DFT results

CsY2Ga2Te2 (P-3m1)
functional: r²SCAN+rVV10
mass density: 5.51 g/cm3
crystal binding energy relative to isolated atoms: 4.14 eV atom⁻¹
electronic DOS g(E_F): 0.314 per eV per atom

Magnéli phase V5O9
functional: r2SCAN
mass density: 4.74 g/cm3
energy relative to competing phases: -1 meV atom⁻¹
crystal binding energy relative to isolated atoms: 6.16 eV atom⁻¹
electronic DOS g(E_F): 0.27 per eV per atom

Sc2InS (R-3m)
functional: r2SCAN
mass density: 4.71 g/cm3
energy relative to competing phases: 23 meV atom⁻¹
crystal binding energy relative to isolated atoms: 4.67 eV atom⁻¹
electronic DOS g(E_F): 0.50 per eV per atom

Co4GaGe5 (P-3m1)
functional: r2SCAN
mass density: 8.24 g/cm3
crystal binding energy relative to isolated atoms: 4.13 eV atom⁻¹
electronic DOS g(E_F): 0.214 per eV per atom

Mn3Si (I-4)
functional: r2SCAN
mass density: 5.83 g/cm3
crystal binding energy relative to isolated atoms: 3.79 eV atom⁻¹
electronic DOS g(E_F): 0.435 per eV per atom
measured: Mn3Si (β): density = 6.6 g/cm³ (phase stable above 600°, X-ray)

NbPt (P4/mmm)
functional: r2SCAN
mass density: 14.80 g/cm3
crystal binding energy relative to isolated atoms: 6.77 eV atom⁻¹
electronic DOS g(E_F): 0.561 per eV per atom

ordered Hf0.5Ti0.5O2 (Pmma)
functional: r²SCAN+U
mass density: 6.31 g/cm3
energy relative to competing phases: 39 meV atom⁻¹
measured: Hf0.5Ti0.5O2 (Pbcn): density = 7.21 g/cm³

La2Sc3RuSn2 (P4/mmm)
functional: r2SCAN
mass density: 5.90 g/cm3
energy relative to competing phases: -35 meV atom⁻¹
crystal binding energy relative to isolated atoms: 4.87 eV atom⁻¹
electronic DOS g(E_F): 0.43 per eV per atom